r2SCAN ΔSCF on r2SCAN+rVV10 geometries gives an N atom (bonded to 2 H and N, and to Hf of the surface; donating an H bond to F; one of 2 alike) of intact adsorbed N2H4 on fluorinated monoclinic HfO$_{2}$($\bar{1}$11) with a surface F density of 18.3 × 10¹⁴ cm⁻² (surface concentration Γ = 0.76 nm⁻²) (remark: its lab check passed, but had no case like this; the surface is metastable, as it has a lower form; a bond of the surface opens) a core-level N 1s binding energy (from the vacuum level of the adsorbate-free surface, calibrated to one measured line) of 407.82 eV.